{"formula": "chalcopyrite LiInSe₂", "xc": "DFT-HSE06", "calculated electronic band gap [eV]": 2.60, "experiment": "LiInSe2 (Pna21): band gap 2.85 eV"}
{"formula": "Pr₂Ni₂In", "sg": "P4/mbm", "xc": "DFT-r2SCAN", "formation energy per atom [eV per atom]": -0.41}